{"formula": "CoSi2(001)/Si(001) interface, sevenfold-coordinated structure, with Pd substituted for Co", "case": "areal density 1.69 × 10¹⁴ cm⁻²", "xc": "HSE06 hybrid DFT", "remark": "an idealized interface; the same calculation in r2SCAN failed its lab check", "electron Schottky barrier height [eV]": 0.62, "hole barrier height [eV]": 0.53}
{"formula": "Fm-3m LaTe(100) on P41212 SiO2(001)", "xc": "r2SCAN+rVV10 with HSE06 band edges", "remark": "this method failed a lab check: a barrier's change between two metals on one substrate", "n-type SBH [eV]": 1.64, "p-type SBH [eV]": 5.92}
{"formula": "AlGaN2(0001) contacted by Fe3Si", "xc": "r2SCAN with HSE06 band edges", "remark": "this method failed its lab check", "n-type SBH [eV]": 1.64, "p-type SBH [eV]": 2.54}
{"formula": "AlGaN2(10-10) contacted by Ca2In", "xc": "r2SCAN with HSE06 band edges", "remark": "this method failed its lab check", "n-type SBH [eV]": 2.37, "p-type SBH [eV]": 1.81}
{"formula": "orthorhombic Ti3B4(001)/tetragonal ZnSnAs2(101)", "xc": "r2SCAN+rVV10 with HSE06 band edges", "remark": "this method failed a lab check: a barrier's change between two metals on one substrate", "n-type SBH [eV]": 0.20, "p-type SBH [eV]": 0.44}
{"formula": "Cmcm ZrGe2(010) on Pnma Sb2Se3(100)", "xc": "r2SCAN+rVV10 with HSE06 band edges", "remark": "this method failed a lab check: a barrier's change between two metals on one substrate", "n-type SBH [eV]": 0.60, "p-type SBH [eV]": 0.74}
{"formula": "Pt2Si on Si(110), with segregated Sr", "xc": "r2SCAN with HSE06 band edges", "remark": "this method failed its lab check", "n-type SBH [eV]": 0.68, "p-type SBH [eV]": 0.44}
{"formula": "Na(110)–Ta2O5(100) interface", "xc": "r2SCAN+rVV10 with HSE06 band edges", "n-type SBH [eV]": 0.40}